HISS run on N vacancy near the interface of Si3N4 on the polar faces of Al0.25Ga0.75N, 1.2 Å into the amorphous Si3N4 from interface 1, the metal face, (0001), of Al0.25Ga0.75N against Si3N4, at a site bonded to 1 Ga + 2 Si (remark: one site in one model; a metastable level in HSE06; the same calculation in HSE06 missed its lab check) finished: E(+3/+2) − EV, with EV of Al0.25Ga0.75N = 1.80 eV, E(+2/+1) − EV, with EV of Al0.25Ga0.75N = 1.09 eV
HISS run on Ga dangling bond (backed by three N) with added Cl near the interface of Al2O3 on Al0.25Ga0.75N(0001), Ga-face Al0.25Ga0.75N(0001)/Al2O3, interface no. 1, 0.8 Å on the Al0.25Ga0.75N side (remark: one site in one model; a lower structure may be missing; the passivant also bonds to other atoms; the same calculation in HSE06 missed its lab check) finished: E(+2/0) − EV, with EV of Al0.25Ga0.75N = 0.47 eV